Simulation summary

strontium sulfide (100) (Fm-3m) on a SiGe(110) (F-43m) substrate
functional: r2SCAN+rVV10
work of separation: 0.512 J/m²
shortest distance across: 2.29 Å
interface dipole: -2.43 eV

aluminum phosphide (111)A (F-43m) on an YCuS2(001) (Pnma) substrate
functional: r2SCAN+rVV10
work of separation: 0.846 J/m²
shortest distance across: 2.21 Å
interface dipole: 0.288 eV